Computed values

Q: What does DFT-HSE06 give for Ca on Hf's site next to Si on Hf's site in monoclinic HfO2 [P21/c]?
A: The net spin moment (charge -2) is 0 μB.